Relaxed structures from a DFT study of interstitial B at the Lomer edge dislocation in C (Fd-3m)

They can include metastable forms and reference structures, such as a clean host or a free molecule. Learned potentials proposed many of the starting structures, and made any amorphous part.

The defect in the dipole's cell (BC560, net moment 1 μB), relaxed in r2SCAN:
561
Lattice="12.608 -12.6352 -1.2587 12.6073 12.6352 1.2585 0 0 10.0687" pbc="T T T"
C 12.62 -11.268 0.006
C 13.987 -10.377 0.002
C 11.481 -10.329 0.008
C 12.908 -7.665 -0.002
C 15.446 -7.683 -0.003
C 7.974 -7.575 -0.003
C 10.434 -7.635 -0.001
C 11.683 -6.76 -0.003
C 14.187 -6.768 -0.004
C 16.752 -6.774 -0.004
C 9.22 -6.745 -0.002
C 5.484 -4.234 -0.001
C 7.96 -4.234 -0.002
C 10.391 -4.135 -0.003
C 12.853 -4.071 -0.006
C 15.403 -4.028 -0.012
C 18.05 -3.956 -0.014
C 6.722 -3.435 -0.001
C 4.316 -3.306 0
C 9.129 -3.306 -0.003
C 11.545 -3.19 -0.005
C 14.042 -3.143 -0.01
C 16.626 -3.064 -0.022
C 22.088 -3.095 0.031
C 5.924 -0.848 -0.001
C 7.519 -0.848 -0.001
C 1.002 -0.468 0.006
C 3.505 -0.543 0.002
C 9.938 -0.544 -0.003
C 12.443 -0.468 -0.006
C 14.961 -0.415 -0.012
C 23.705 -0.413 0.015
C 21.177 -0.264 0.038
C 20.71 -4.024 0.069
C 19.48 -3.087 0.111
C 15.44 -4.941 1.248
C 18.041 -4.895 1.25
C 13.96 -2.25 1.249
C 16.562 -2.179 1.239
C 15.115 -1.301 1.245
C 17.733 -1.182 1.223
C 15.904 1.44 1.245
C 18.242 1.66 1.244
C 16.98 2.432 1.247
C 12.479 -12.157 1.266
C 14.069 -9.481 1.259
C 11.565 -9.44 1.262
C 12.869 -8.561 1.259
C 15.414 -8.596 1.257
C 10.4 -8.505 1.259
C 6.722 -5.905 1.256
C 9.22 -5.898 1.256
C 11.681 -5.877 1.255
C 14.186 -5.86 1.252
C 16.754 -5.845 1.252
C 19.342 -5.848 1.265
C 5.471 -5.07 1.257
C 7.973 -5.07 1.256
C 10.43 -5.005 1.255
C 12.9 -4.967 1.253
C 6.722 -2.626 1.257
C 4.381 -2.439 1.259
C 9.063 -2.439 1.256
C 11.456 -2.297 1.253
C 22.128 -2.183 1.283
C 19.392 -2.094 1.294
C 5.638 -1.675 1.258
C 7.806 -1.675 1.257
C 3.323 -1.433 1.261
C 10.122 -1.433 1.255
C 12.589 -1.357 1.252
C 23.555 -1.304 1.274
C 20.959 -1.173 1.289
C 5.172 1.192 1.259
C 8.271 1.192 1.258
C 2.542 1.314 1.261
C 10.902 1.314 1.256
C 13.432 1.367 1.252
C 22.762 1.448 1.272
C 20.419 1.666 1.256
C 6.721 2.078 1.259
C 3.979 2.189 1.259
C 9.464 2.188 1.258
C 12.064 2.258 1.256
C 14.572 2.303 1.251
C 21.681 2.435 1.26
C 19.329 2.612 1.25
C 5.428 4.912 1.258
C 8.019 4.909 1.262
C 10.608 4.948 1.262
C 13.144 4.97 1.258
C 15.617 5.001 1.255
C 18.077 5.061 1.254
C 6.724 5.854 1.262
C 9.307 5.853 1.269
C 11.867 5.865 1.263
C 14.368 5.875 1.258
C 16.83 5.89 1.256
C 19.329 5.895 1.256
C 15.662 8.501 1.26
C 10.681 8.597 1.279
C 13.207 8.563 1.266
C 14.51 9.444 1.262
C 12.023 9.487 1.27
C 12.615 -11.27 2.521
C 13.985 -10.377 2.518
C 11.476 -10.333 2.521
C 12.908 -7.665 2.515
C 15.446 -7.684 2.513
C 7.973 -7.575 2.515
C 10.433 -7.635 2.516
C 11.683 -6.76 2.514
C 14.187 -6.769 2.512
C 16.751 -6.776 2.512
C 9.22 -6.746 2.515
C 5.483 -4.234 2.516
C 7.961 -4.234 2.515
C 10.393 -4.135 2.513
C 12.857 -4.07 2.51
C 15.404 -4.03 2.505
C 18.017 -3.963 2.508
C 20.665 -3.978 2.541
C 6.722 -3.435 2.516
C 4.314 -3.306 2.518
C 9.13 -3.306 2.514
C 11.549 -3.19 2.511
C 14.051 -3.146 2.506
C 16.638 -3.083 2.5
C 22.036 -3.09 2.538
C 19.346 -2.992 2.538
C 5.923 -0.848 2.517
C 7.52 -0.848 2.516
C 0.994 -0.469 2.523
C 3.502 -0.544 2.519
C 9.941 -0.544 2.514
C 12.45 -0.469 2.51
C 14.98 -0.419 2.503
C 23.682 -0.419 2.529
C 17.591 -0.312 2.491
C 21.084 -0.305 2.537
C 5.003 0.314 2.518
C 8.44 0.314 2.516
C 2.4 0.429 2.52
C 11.042 0.429 2.513
C 13.572 0.479 2.508
C 16.083 0.553 2.5
C 22.578 0.554 2.53
C 18.526 0.838 2.505
C 20.136 0.839 2.516
C 6.722 3.003 2.518
C 4.044 3.094 2.517
C 9.399 3.092 2.518
C 11.982 3.153 2.516
C 14.486 3.195 2.51
C 16.915 3.3 2.508
C 21.742 3.3 2.518
C 19.328 3.424 2.511
C 5.41 3.977 2.518
C 8.034 3.975 2.52
C 10.639 4.035 2.52
C 13.182 4.074 2.515
C 15.651 4.131 2.511
C 18.088 4.225 2.511
C 20.569 4.224 2.514
C 16.832 6.738 2.516
C 9.321 6.766 2.542
C 11.874 6.769 2.526
C 14.373 6.758 2.519
C 15.623 7.63 2.518
C 10.63 7.682 2.534
C 13.157 7.666 2.523
C 14.598 10.338 2.521
C 12.101 10.384 2.529
C 13.465 11.278 2.524
C 8.062 7.698 2.554
C 12.476 -12.157 3.78
C 14.068 -9.482 3.775
C 11.563 -9.442 3.777
C 12.868 -8.562 3.774
C 15.412 -8.598 3.773
C 10.398 -8.506 3.776
C 6.721 -5.905 3.773
C 9.219 -5.898 3.773
C 11.68 -5.878 3.771
C 14.183 -5.862 3.768
C 16.746 -5.849 3.767
C 19.33 -5.84 3.78
C 5.47 -5.07 3.774
C 7.973 -5.07 3.773
C 10.43 -5.005 3.772
C 12.899 -4.968 3.769
C 15.435 -4.944 3.764
C 18.027 -4.899 3.767
C 6.721 -2.626 3.774
C 4.379 -2.439 3.776
C 9.063 -2.439 3.773
C 11.457 -2.297 3.769
C 13.962 -2.251 3.764
C 16.563 -2.18 3.755
C 22.094 -2.183 3.792
C 19.332 -2.072 3.773
C 5.637 -1.675 3.775
C 7.805 -1.675 3.774
C 3.32 -1.433 3.778
C 10.122 -1.433 3.772
C 12.591 -1.357 3.767
C 15.119 -1.303 3.76
C 23.536 -1.305 3.787
C 17.747 -1.181 3.75
C 20.905 -1.186 3.79
C 5.171 1.192 3.776
C 8.271 1.192 3.775
C 2.54 1.314 3.777
C 10.902 1.314 3.773
C 13.433 1.367 3.767
C 15.905 1.442 3.758
C 22.748 1.438 3.783
C 18.239 1.669 3.766
C 20.415 1.667 3.776
C 6.721 2.078 3.777
C 3.979 2.189 3.776
C 9.464 2.188 3.776
C 12.064 2.258 3.772
C 14.572 2.305 3.765
C 16.978 2.436 3.765
C 21.677 2.433 3.778
C 19.328 2.617 3.771
C 5.427 4.91 3.776
C 8.019 4.907 3.782
C 10.61 4.945 3.784
C 13.144 4.97 3.776
C 15.617 5.001 3.772
C 18.077 5.061 3.772
C 9.311 5.846 3.79
C 6.724 5.851 3.78
C 11.868 5.863 3.782
C 14.369 5.875 3.776
C 16.831 5.89 3.773
C 19.329 5.895 3.773
C 15.659 8.501 3.777
C 10.658 8.6 3.791
C 13.198 8.564 3.782
C 14.503 9.444 3.78
C 12.005 9.487 3.786
C 12.616 -11.27 5.037
C 13.985 -10.377 5.035
C 11.476 -10.334 5.036
C 12.906 -7.666 5.031
C 15.442 -7.687 5.029
C 7.973 -7.575 5.032
C 10.433 -7.636 5.033
C 11.681 -6.761 5.031
C 14.183 -6.771 5.028
C 16.744 -6.78 5.027
C 9.22 -6.746 5.032
C 5.482 -4.234 5.033
C 7.96 -4.234 5.032
C 10.391 -4.135 5.03
C 12.853 -4.071 5.026
C 15.393 -4.032 5.019
C 17.998 -3.967 5.018
C 6.721 -3.435 5.033
C 4.312 -3.306 5.034
C 9.129 -3.306 5.031
C 11.546 -3.191 5.028
C 14.045 -3.146 5.022
C 16.621 -3.083 5.013
C 19.314 -2.987 5.012
C 5.923 -0.848 5.034
C 7.519 -0.848 5.033
C 0.992 -0.47 5.038
C 3.501 -0.544 5.036
C 9.939 -0.544 5.031
C 12.446 -0.468 5.026
C 14.971 -0.414 5.016
C 23.676 -0.421 5.042
C 17.561 -0.294 4.999
C 21.065 -0.312 5.048
C 5.002 0.314 5.035
C 8.439 0.313 5.033
C 2.399 0.429 5.036
C 11.041 0.429 5.03
C 13.569 0.48 5.023
C 16.073 0.561 5.009
C 22.571 0.551 5.042
C 18.515 0.843 5.025
C 20.127 0.837 5.036
C 6.721 3.003 5.036
C 4.043 3.094 5.034
C 9.399 3.093 5.037
C 11.981 3.153 5.034
C 14.482 3.199 5.025
C 16.913 3.304 5.026
C 21.741 3.298 5.036
C 19.328 3.424 5.031
C 5.409 3.977 5.035
C 8.033 3.976 5.038
C 10.638 4.035 5.039
C 13.181 4.075 5.031
C 15.649 4.133 5.028
C 18.088 4.226 5.03
C 20.569 4.224 5.032
C 16.831 6.738 5.032
C 9.306 6.784 5.049
C 11.868 6.772 5.042
C 14.37 6.758 5.035
C 15.621 7.63 5.035
C 10.616 7.69 5.047
C 13.151 7.667 5.039
C 14.592 10.338 5.038
C 12.087 10.383 5.043
C 13.458 11.278 5.04
C 20.642 -3.958 5.051
C 22.021 -3.084 5.051
C 8.025 7.734 5.053
C 19.272 -2.063 6.238
C 17.681 -1.15 6.242
C 12.481 -12.157 6.297
C 14.068 -9.482 6.293
C 11.563 -9.442 6.294
C 12.868 -8.562 6.292
C 15.412 -8.597 6.291
C 10.399 -8.506 6.292
C 6.721 -5.905 6.29
C 9.218 -5.898 6.29
C 11.678 -5.878 6.288
C 14.178 -5.864 6.284
C 16.736 -5.854 6.28
C 19.32 -5.833 6.3
C 5.47 -5.07 6.291
C 7.972 -5.07 6.29
C 10.428 -5.006 6.289
C 12.894 -4.968 6.285
C 15.423 -4.947 6.279
C 18.002 -4.908 6.276
C 6.721 -2.626 6.291
C 4.379 -2.439 6.293
C 9.061 -2.439 6.29
C 11.451 -2.297 6.286
C 13.948 -2.249 6.278
C 16.525 -2.173 6.262
C 22.096 -2.179 6.308
C 5.637 -1.675 6.292
C 7.804 -1.675 6.291
C 3.321 -1.433 6.294
C 10.119 -1.433 6.288
C 12.583 -1.356 6.283
C 15.099 -1.299 6.272
C 23.542 -1.303 6.302
C 20.917 -1.181 6.312
C 5.171 1.192 6.293
C 8.27 1.192 6.292
C 2.54 1.314 6.294
C 10.9 1.314 6.29
C 13.427 1.37 6.283
C 22.751 1.438 6.298
C 15.886 1.458 6.268
C 18.233 1.673 6.285
C 20.411 1.659 6.298
C 6.721 2.078 6.294
C 3.978 2.189 6.293
C 9.463 2.188 6.293
C 12.062 2.258 6.289
C 14.565 2.311 6.278
C 16.972 2.441 6.282
C 21.675 2.43 6.296
C 19.327 2.615 6.291
C 5.424 4.912 6.294
C 8.015 4.913 6.299
C 10.605 4.951 6.3
C 13.142 4.971 6.293
C 15.615 5.002 6.289
C 18.076 5.061 6.289
C 6.72 5.858 6.298
C 9.298 5.862 6.305
C 11.864 5.866 6.298
C 14.367 5.876 6.292
C 16.83 5.891 6.29
C 19.328 5.895 6.29
C 15.657 8.501 6.293
C 10.648 8.604 6.305
C 13.193 8.565 6.298
C 14.501 9.445 6.296
C 11.999 9.489 6.301
C 12.907 -7.666 7.549
C 15.444 -7.684 7.549
C 7.973 -7.575 7.549
C 10.433 -7.635 7.55
C 11.682 -6.76 7.548
C 14.185 -6.769 7.547
C 16.748 -6.775 7.547
C 9.22 -6.745 7.549
C 5.483 -4.234 7.55
C 7.959 -4.234 7.549
C 10.388 -4.135 7.547
C 12.844 -4.071 7.542
C 15.371 -4.033 7.532
C 17.951 -3.977 7.515
C 6.721 -3.435 7.55
C 9.127 -3.306 7.548
C 11.54 -3.191 7.545
C 14.028 -3.146 7.538
C 16.569 -3.082 7.524
C 19.133 -2.95 7.468
C 7.518 -0.848 7.55
C 9.937 -0.543 7.548
C 12.438 -0.467 7.543
C 14.946 -0.407 7.53
C 17.446 -0.232 7.487
C 11.039 0.429 7.547
C 13.562 0.48 7.54
C 16.047 0.58 7.511
C 18.49 0.842 7.542
C 11.98 3.154 7.55
C 14.483 3.198 7.544
C 16.912 3.304 7.544
C 19.328 3.425 7.548
C 13.181 4.075 7.55
C 15.649 4.133 7.547
C 18.087 4.226 7.547
C 20.569 4.224 7.549
C 16.83 6.738 7.549
C 12.619 -11.269 7.555
C 13.986 -10.377 7.553
C 11.478 -10.333 7.554
C 20.641 -3.935 7.601
C 4.314 -3.306 7.551
C 22.047 -3.066 7.577
C 5.923 -0.848 7.551
C 0.998 -0.469 7.555
C 3.504 -0.543 7.553
C 23.694 -0.418 7.559
C 21.118 -0.303 7.574
C 5.003 0.313 7.552
C 8.438 0.313 7.55
C 2.401 0.428 7.553
C 22.581 0.552 7.555
C 20.133 0.821 7.562
C 6.721 3.005 7.553
C 4.043 3.094 7.552
C 9.398 3.094 7.553
C 21.742 3.299 7.551
C 5.409 3.978 7.552
C 8.032 3.978 7.555
C 10.636 4.038 7.554
C 9.298 6.796 7.568
C 11.866 6.774 7.557
C 14.369 6.758 7.552
C 15.62 7.63 7.551
C 10.613 7.694 7.563
C 13.151 7.668 7.555
C 8.005 7.76 7.577
C 14.593 10.338 7.554
C 12.09 10.384 7.558
C 13.46 11.278 7.555
C 18.743 -1.814 8.409
C 17.515 -1.131 8.709
C 12.485 -12.157 8.818
C 14.069 -9.482 8.81
C 11.565 -9.441 8.812
C 12.869 -8.561 8.809
C 15.413 -8.597 8.809
C 10.4 -8.505 8.809
C 6.722 -5.905 8.808
C 9.219 -5.898 8.807
C 11.68 -5.877 8.806
C 14.182 -5.86 8.804
C 16.748 -5.842 8.805
C 19.332 -5.836 8.813
C 5.471 -5.07 8.808
C 7.973 -5.07 8.808
C 10.428 -5.005 8.806
C 12.897 -4.967 8.804
C 15.432 -4.94 8.8
C 18.033 -4.888 8.8
C 6.721 -2.626 8.809
C 4.383 -2.439 8.81
C 9.06 -2.44 8.807
C 11.445 -2.296 8.804
C 13.923 -2.246 8.798
C 16.429 -2.159 8.777
C 22.235 -2.163 8.84
C 5.638 -1.676 8.809
C 7.804 -1.676 8.808
C 3.326 -1.433 8.812
C 10.117 -1.433 8.806
C 12.574 -1.358 8.802
C 15.065 -1.305 8.792
C 23.594 -1.311 8.824
C 5.171 1.192 8.81
C 8.27 1.192 8.809
C 2.541 1.314 8.812
C 10.9 1.314 8.807
C 13.429 1.368 8.803
C 15.895 1.449 8.793
C 22.755 1.441 8.817
C 18.236 1.669 8.8
C 20.415 1.663 8.809
C 6.721 2.079 8.811
C 3.979 2.189 8.81
C 9.463 2.188 8.81
C 12.063 2.258 8.807
C 14.569 2.306 8.802
C 16.974 2.437 8.802
C 21.678 2.432 8.81
C 19.327 2.614 8.806
C 5.425 4.913 8.811
C 8.016 4.914 8.814
C 10.606 4.951 8.814
C 13.142 4.97 8.81
C 15.616 5.002 8.807
C 18.076 5.061 8.806
C 6.721 5.859 8.814
C 9.301 5.861 8.819
C 11.865 5.866 8.814
C 14.367 5.876 8.81
C 16.83 5.891 8.808
C 19.329 5.895 8.807
C 15.66 8.501 8.81
C 10.656 8.605 8.822
C 13.199 8.564 8.814
C 14.506 9.445 8.812
C 12.011 9.491 8.818
C 21.134 -1.152 8.875
B 19.883 -1.99 9.175
C 17.53 -0.296 10.032
C 18.516 0.825 10.045
C 5.003 0.313 10.069
C 8.439 0.313 10.067
C 2.402 0.428 10.071
C 11.04 0.429 10.065
C 13.567 0.479 10.061
C 16.071 0.556 10.054
C 22.598 0.566 10.094
C 20.154 0.832 10.065
C 6.721 3.004 10.069
C 4.044 3.094 10.069
C 9.399 3.093 10.069
C 11.981 3.153 10.067
C 14.485 3.196 10.063
C 16.913 3.301 10.062
C 21.743 3.3 10.068
C 19.328 3.424 10.063
C 5.41 3.978 10.069
C 8.033 3.977 10.071
C 10.638 4.037 10.07
C 13.182 4.074 10.067
C 15.65 4.132 10.064
C 18.088 4.225 10.064
C 20.569 4.224 10.066
C 16.831 6.738 10.067
C 9.309 6.786 10.079
C 11.87 6.773 10.074
C 14.371 6.758 10.069
C 15.622 7.63 10.069
C 8.029 7.736 10.097
C 10.622 7.691 10.08
C 13.155 7.668 10.073
C 14.605 10.339 10.072
C 12.129 10.387 10.078
C 13.476 11.276 10.074
